Computed values

W$_{3}$O$_{8}$ in P2/c, no. 13 by r2SCAN+U → effective mass of holes at an angle of 28° to [101] 2.8 mₑ, m$_{h}$* along b 4.0 mₑ, effective mass of holes at an angle of 15° to [10$\bar{1}$] 12 mₑ